First-principles data

Q: What does MACE-MPA-0 (machine-learned potential) give for GeNi$_{3}$Si$_{2}$Ti$_{3}$ (P$\bar{6}$)?
A: The mean atomic volume is 13.4 Å3/atom.